First-principles data

Ru(acac)2(CO)2 adsorbed on Ru(10-15) precovered with 4.1 CH3 per nm² (1.69 nm² cell, acac: acetylacetonate) was studied in rev-vdW-DF2 (remark: this method missed its lab check on clean surfaces; an adsorbed state may be short-lived), where its change in adsorbate binding energy from the clean surface (positive = weakened, negative = strengthened) equals 1.01 eV.